Calculated properties

MoReS2Se2 in P3m1
functional: rSCAN
calculated bandgap: 0.0 eV

trigonal tungsten molybdenum nitride (WMo₂N₃) in #164, +0.8% biaxial strain parallel to (0001)
functional: DFT-PBEsol
calculated bandgap: 0.0 eV

Au2HgSiTe4 in I-42m
functional: r2SCAN+D3(BJ)
V/N: 30 Å³ per atom

rhombohedral indium aluminum phosphide (InAl₄P₅) in #160
functional: GFN1-xTB (tight binding)
remark: without LO-TO splitting
ω_max(Γ): 410 cm-1